{"compound": "AlNi4Ca2Si3", "space_group": "P-4m2", "system": "neutral Si antisite on the Ni site (site 1 of 3), 30-atom host supercell, chemical potentials taken from the elemental phases", "method": "SevenNet-0 (machine-learned potential)", "formation energy [eV]": 0.56}
{"compound": "HfGeN2O", "space_group": "Cc", "method": "PBEsol", "remark": "doubtful: two programs disagree under PBEsol", "bulk modulus [GPa]": 81}